r2SCAN+rVV10 predicts that Pmmn Ag₃Sn(001) grown on P4̄m2 CdZnTe₂(001) [zincblende (100)] has a shortest nearest-neighbour distance across the interface of 2.62 Å and an interface dipole potential step ΔV of -0.15 eV.
r2SCAN+rVV10 gives P63/mmc Ru(10-11) on Pmc21 InGaN2(010) [wurtzite (10-10)] a shortest nearest-neighbour distance across the interface of 2.09 Å and an interface dipole potential step ΔV of 0.94 eV.
r2SCAN+rVV10 gives Pm3̄m ErMg(111) grown on P6₃/mmc InSe(0001) a shortest nearest-neighbour distance across the interface of 2.57 Å and an interface dipole potential step ΔV of -2.56 eV.
r2SCAN+rVV10 predicts that Fm3̄m LaMg₃(111) grown on Fm3̄m RaF₂(111) has a shortest nearest-neighbour distance across the interface of 2.39 Å and an interface dipole potential step ΔV of 0.96 eV.
r2SCAN+rVV10 predicts that P4/mmm TiAl(001) grown on Ia3̄ In₂O₃(110) has a shortest nearest-neighbour distance across the interface of 1.87 Å and an interface dipole potential step ΔV of 0.53 eV.
r2SCAN+rVV10 gives Fm-3m Co(100) on Cmc21 SrBi2Ta2O9(100) a shortest nearest-neighbour distance across the interface of 1.93 Å and an interface dipole potential step ΔV of -1.32 eV.
r2SCAN+rVV10 predicts that Fd-3m LaRu2(110) on Fm-3m HgF2(110) has a shortest nearest-neighbour distance across the interface of 2.17 Å and an interface dipole potential step ΔV of -2.77 eV.
r2SCAN+rVV10 gives Pnma Ir₃Si₄(100) grown on Imma Zn₂SnO₄(011) [spinel (111)] a shortest nearest-neighbour distance across the interface of 1.64 Å and an interface dipole potential step ΔV of -0.53 eV.